DFT results

crystal & case & method & remark & result \\
\hline
4H-silicon carbide & Si self-interstitial, 4H polytype, charge -1, spin 1/2, about C1 symmetry, nucleus: C with 4 Si at 1.79 to 1.94 Å, 1.85 Å from the atom with the most spin & HSE06 & this charge is never the stable one & isotropic ¹³C hyperfine coupling a 16.8 MHz; axial ¹³C hyperfine coupling b (A∥ = a + 2b) 3.71 MHz; net spin on the atom (in its Voronoi cell) 0.035 electrons; net s spin on the atom (in its PAW sphere) 0.003 electrons; net p spin on the atom (in its PAW sphere) 0.014 electrons \\
cubic diamond (carbon) & O on a lattice site, charge -1, spin 1/2, about Cs symmetry, nucleus: C with 4 C at 1.53 to 1.55 Å, 2.32 Å from the atom with the most spin, mean of 2 alike & DD-PBE0 on HSE06 geometries & - & isotropic ¹³C hyperfine coupling a 37.3 MHz; axial ¹³C hyperfine coupling b (A∥ = a + 2b) 3.39 MHz; net spin on the atom (in its Voronoi cell) 0.030 electrons \\